Computed values

formula	system	method	remark	minimum segregation energy over all sites, relative to the most stable bulk Cu site (negative if bound) [eV]
Mo impurity at the Σ27 (115)/[1-10] symmetric tilt grain boundary in fcc Cu	1.0 solute atoms/nm²	r2SCAN meta-GGA	this method missed its lab check; may depend on the cell's size	-0.46